DFT results

We ran r2SCANh on ordered InSbSe0.5S0.5Te2 (space group Cm, No. 8) (remark: doubtful: it includes the strain energy of another functional's geometry) and found that its enthalpy of mixing ΔH_mix from the C2/m end members InSbSeTe2 and InSbSTe2 is 3.526 meV atom⁻¹.